Simulation summary

gaseous TaF4(NiPr2), name: (diisopropylamido)tetrafluorotantalum
functional: binary-encounter-Bethe (BEB) theory on Hartree-Fock orbitals with an ωB97M-V threshold
remark: not checked against measurements
σ_ion (total, electron impact, 70 eV): 22.3 Å²
σ_ion (total, electron impact, 100 eV): 22.9 Å²
σ_ion (total, electron impact, 200 eV): 19.5 Å²
σ_ion (total, electron impact, 500 eV): 12.1 Å²
σ_ion (total, electron impact, 1000 eV): 7.53 Å²

gaseous P(OH)(OiPr)2, name: hydroxydiisopropoxyphosphine
functional: binary-encounter-Bethe (BEB) theory on G0W0 levels//ωB97X-D3(BJ)
remark: not checked against measurements
σ_ion (total, electron impact, 70 eV): 25.6 Å²
σ_ion (total, electron impact, 100 eV): 25.3 Å²
σ_ion (total, electron impact, 200 eV): 20.4 Å²
σ_ion (total, electron impact, 500 eV): 12.2 Å²
σ_ion (total, electron impact, 1000 eV): 7.40 Å²

gaseous Sn(OH)(Me-amd), name: (N,N'-dimethylacetamidinato)(hydroxo)tin
functional: binary-encounter-Bethe (BEB) theory on G0W0 levels//ωB97X-D3(BJ)
remark: not checked against measurements
σ_ion (total, electron impact, 70 eV): 21.9 Å²
σ_ion (total, electron impact, 100 eV): 21.2 Å²
σ_ion (total, electron impact, 200 eV): 16.8 Å²
σ_ion (total, electron impact, 500 eV): 9.84 Å²
σ_ion (total, electron impact, 1000 eV): 5.95 Å²

gaseous MoHCl4, name: tetrachlorohydridomolybdenum
functional: binary-encounter-Bethe (BEB) theory on G0W0 levels//ωB97X-D3(BJ)
remark: not checked against measurements
σ_ion (total, electron impact, 70 eV): 18.9 Å²
σ_ion (total, electron impact, 100 eV): 18.2 Å²
σ_ion (total, electron impact, 200 eV): 14.1 Å²
σ_ion (total, electron impact, 500 eV): 8.11 Å²
σ_ion (total, electron impact, 1000 eV): 4.87 Å²

gaseous Hf(SiH3)(OMe)3, name: trimethoxo(silyl)hafnium
functional: binary-encounter-Bethe (BEB) theory on G0W0 levels//ωB97X-D3(BJ)
remark: not checked against measurements
σ_ion (total, electron impact, 70 eV): 24.1 Å²
σ_ion (total, electron impact, 100 eV): 23.4 Å²
σ_ion (total, electron impact, 200 eV): 18.7 Å²
σ_ion (total, electron impact, 500 eV): 11.0 Å²
σ_ion (total, electron impact, 1000 eV): 6.71 Å²

gaseous SbMe2(OSiMe3), name: dimethyl(trimethylsiloxo)antimony
functional: binary-encounter-Bethe (BEB) theory on G0W0 levels//ωB97X-D3(BJ)
remark: not checked against measurements
σ_ion (total, electron impact, 70 eV): 26.0 Å²
σ_ion (total, electron impact, 100 eV): 24.9 Å²
σ_ion (total, electron impact, 200 eV): 19.3 Å²
σ_ion (total, electron impact, 500 eV): 11.1 Å²
σ_ion (total, electron impact, 1000 eV): 6.66 Å²

gaseous SiF2(OH), name: difluoro(hydroxo)silicon
functional: binary-encounter-Bethe (BEB) theory on G0W0 levels//ωB97X-D3(BJ)
remark: not checked against measurements
σ_ion (total, electron impact, 70 eV): 6.43 Å²
σ_ion (total, electron impact, 100 eV): 6.71 Å²
σ_ion (total, electron impact, 200 eV): 5.92 Å²
σ_ion (total, electron impact, 500 eV): 3.79 Å²
σ_ion (total, electron impact, 1000 eV): 2.38 Å²

gaseous GaH2(SiMe3), name: dihydrido(trimethylsilyl)gallium
functional: binary-encounter-Bethe (BEB) theory on G0W0 levels//ωB97X-D3(BJ)
remark: not checked against measurements
σ_ion (total, electron impact, 70 eV): 17.6 Å²
σ_ion (total, electron impact, 100 eV): 16.8 Å²
σ_ion (total, electron impact, 200 eV): 13.1 Å²
σ_ion (total, electron impact, 500 eV): 7.70 Å²
σ_ion (total, electron impact, 1000 eV): 4.72 Å²